DFT results

DFT-HSE06 run on cubic gallium arsenide, Ga-site Na, charge -1, spin 1/2, about C3v symmetry, nucleus: As with 4 Ga at 2.45 to 2.46 Å, 3.59 Å from the atom with the most spin, mean of 3 alike finished: quadrupole coupling eQVzz/h of ⁷⁵As = 7.46 MHz, field-gradient asymmetry η = 0.37, net spin on the atom (in its Voronoi cell) = 0.047 electrons, net s spin on the atom (in its PAW sphere) = 0.002 electrons, net p spin on the atom (in its PAW sphere) = 0.027 electrons, net d spin on the atom (in its PAW sphere) = 0.001 electrons